Simulation summary

Calculations on an O atom (bonded to 1 In and 2 Ga; 2.76 Å from the defect) at interstitial H (charge -1; as a hydroxyl; nearest metals Zn at 2.6 Å, Zn at 2.6 Å, In at 2.7 Å, Ga at 2.8 Å and Ga at 3.1 Å) in InGaZnO₄ (amorphous, low density, 4.75 g/cm³) with HSE06 on r2SCAN geometries (remark: such values missed their lab check; a learned potential made the glass; metals trap two of the electrons, and in HSE06 such forms are almost never as stable as charge +1) yield a nuclear quadrupole coupling constant C_Q of ¹⁷O of 4.84 MHz.